Calculated properties

freestanding (001)-oriented tetragonal ZrO$_{2}$ (P42/nmc) thin film with a thickness of 6 cation layers, reference cell for hkl: 3.6 × 3.6 × 5.2 Å, adsorbate loading per face: 1 NH$_{3}$ per 26 Å² by HSE06 on r2SCAN+rVV10 geometries (remark: not checked against measurements; the film left that phase as it relaxed, and what it became depends on the search; sensitive to the arrangement of H) => absolute vacuum-level difference between the two surfaces 0.04 eV
Ru(CO) adsorbed on Ru(0001) precovered with 3.9 N per nm², 1.02 nm² cell by optB88-vdW//rev-vdW-DF2 (remark: the same calculation in rev-vdW-DF2 missed its lab check on clean surfaces; the search may have missed a lower arrangement of the layer) => formation energy relative to Ru(s), CH$_{4}$(g), H$_{2}$O(g) and H$_{2}$(g) 2.48 eV, change in E$_{ads}$ with respect to the pristine surface (positive = less strongly bound) 0.36 eV
additional Ru atom in BPSG containing three B and two P atoms for every 14 Si atoms, charge: 0, configurational average over supercells by r²SCAN (remark: not checked against measurements; the glass is a bond-switching model) => migration barrier over 10 Å from the lowest-energy site 1.84 eV
Hf$_{0.5}$Zr$_{0.5}$O$_{2}$ in the tetragonal P42/nmc phase with 3.12% aluminum and 3.12% tantalum substitution on the cation sublattice, no applied stress, one SQS realization with cell contents Hf$_{15}$Zr$_{15}$AlTaO$_{64}$ by HSE06 on r2SCAN+rVV10 geometries (remark: not checked against measurements) => calculated bandgap (counting any defect levels) 5.60 eV
4H-silicon carbide, P atom occupying a C lattice site paired with a vacant C site, 4H polytype, charge +1, on the C site with 4 Si at 1.89 Å and the C site with 4 Si at 1.88 to 1.90 Å, atom: P with 4 Si at 2.15 to 2.25 Å, part of the defect by HSE06 ΔSCF on r2SCAN geometries (remark: such values missed their lab check, which had only other elements) => P 2p XPS chemical shift vs. P on the Si site (q = +1) -3.00 eV
clean surface of amorphous InGaZnO$_{4}$ following hydrogen adsorption to a coverage of 15.5 atoms/nm², 1.16 nm² supercell by r2SCAN+rVV10 (remark: a rebuilt layer, which a real surface needn't reach; electrons probably enter the slab's conduction band, so it's sensitive to the cell and method; one patch of a glass that a learned potential made) => n$_{bb}$,broken per simulation cell 17
low-cristobalite SiO$_{2}$ (101) facet terminated by single silanols at 4.9/nm², N atom (in C4H12N2Si; bonded to 2 C and Si; accepting an H bond from O) of the adsorbed product of the step O-SiH(NMe2)2* + H → O-Si(NMe2)2* + H2 (earlier: SiH(NMe2)3 binds at O-H and loses NMe2 as HNMe2), θ = 0.61 nm⁻² by r2SCAN ΔSCF on r2SCAN+rVV10 geometries (remark: its lab check passed, but had no case like this; the product may have lower forms) => N 1s binding energy (referenced to the vacuum level of the adsorbate-free surface, calibrated to one measured line) 404.41 eV
monoclinic (P21/c) ZrO2 with Al on 6.25% of the cation sites and compensating vacancies on 1.56% of the O sites, clamped to the polar phase's (111) plane at +3% biaxial strain, in its own lowest orientation, one quasi-random Zr30Al2O63 cell by HSE06 on r2SCAN+rVV10 geometries (remark: not checked against measurements) => calculated bandgap (counting any defect levels) 5.36 eV
inward transport of hydrogen atoms at the (111)-oriented rhodium surface, most weakly bound H adatom at a coverage of 10.6 atoms/nm² (6 per cell), the rest remaining adsorbed, from its most stable surface site to its most stable subsurface site within 2.15 Å of the surface by r2SCAN+rVV10 on rescaled rev-vdW-DF2 geometries (remark: not checked against measurements; the slab may have a lower magnetic state) => effective barrier for the overall process, ZPE not included 0.85 eV
Al + Ti system (two neutral atoms in free space), lowest electronic state found, unrestricted calculation by scalar-relativistic r2SCAN => number of unpaired electrons (n$_{α}$ − n$_{β}$) at r = 1.8 Å 5, number of unpaired electrons (n$_{α}$ − n$_{β}$) at r = 2 Å 5, number of unpaired electrons (n$_{α}$ − n$_{β}$) at r = 2.2 Å 5
5-layer stack of WSe2 in AbA BaB CbC BaB AbA stacking, stacking order: bottom → top, anions: uppercase by r2SCAN+rVV10 (remark: not checked against measurements) => ΔV (electrostatic potential averaged over atomic sites, layer 2 − layer 1, counted from the bottom) 7.9 mV, interlayer electron transfer from layer 1 up to layer 2 -0.08 ×10¹² cm⁻², ΔV (electrostatic potential averaged over atomic sites, layer 3 − layer 2, counted from the bottom) 47.2 mV, interlayer electron transfer from layer 2 up to layer 3 -1.46 ×10¹² cm⁻², ΔV (electrostatic potential averaged over atomic sites, layer 4 − layer 3, counted from the bottom) -47.2 mV, interlayer electron transfer from layer 3 up to layer 4 1.46 ×10¹² cm⁻²
the aqueous cleavage of the B-N bond of B(NH2)(OH)-NHB(NH2)2 (a cluster model of boron nitride) by acid hydrolysis with H3O⁺, 3 further explicit waters, etchant at 1 mol/L, associative path by ωB97M-V/SMD//B3LYP-D4 (remark: this method missed its lab check) => ΔE$_{elec}$ of the reactant complex vs. separated reactants -83.8 kJ mol⁻¹, ΔE$_{elec}$ of TS1 (B-O formation) vs. separated reactants -61.9 kJ mol⁻¹, electronic energy of formation of the first intermediate (adduct) from the isolated reactants -85.2 kJ mol⁻¹, electronic energy ΔE of the second TS (transfer of 2 H) measured from the separated reactants -64.7 kJ mol⁻¹, ΔE$_{elec}$ of INT2 (adduct) vs. separated reactants -116.8 kJ mol⁻¹, TS3 electronic energy relative to the sum of the isolated reactant energies (3-fold H transfer) -63.2 kJ mol⁻¹